Calculated properties

HSE06 predicts that C on O's site next to S on O's site in monoclinic HfO2 [P21/c] (charge -1, spin 1/2, on the O site with 4 Hf at a mean 2.20 Å and the O site with 3 Hf at a mean 2.08 Å, about C1 symmetry, nucleus: O with 3 Hf at 2.02 to 2.18 Å, 4.25 Å from the atom with the most spin) (remark: this charge is never the stable one) has a ¹⁷O HFC principal value A_ii (lowest in magnitude) of -3.55 MHz, an intermediate-magnitude principal value of the ¹⁷O hyperfine tensor of -3.60 MHz, a largest-magnitude principal value of the ¹⁷O hyperfine tensor of -9.30 MHz and a core-polarization contribution to the ¹⁷O isotropic hyperfine coupling constant of 1.44 MHz.
r²SCAN+rVV10 gives WSe₂ (tungsten diselenide) [P6₃/mmc] (2H, uniaxial tensile stress along [10-10]) an elastic strain energy per atom under a tensile strain of 1% of 1.2 meV per atom, an elastic strain energy per atom under a tensile strain of 2.5% of 7.4 meV per atom, an elastic strain energy per atom under a tensile strain of 5% of 27.9 meV per atom, an elastic strain energy per atom under a tensile strain of 7.5% of 59.6 meV per atom, an elastic strain energy per atom under a tensile strain of 10% of 100.6 meV per atom and an elastic strain energy per atom under a tensile strain of 12.5% of 149.4 meV per atom.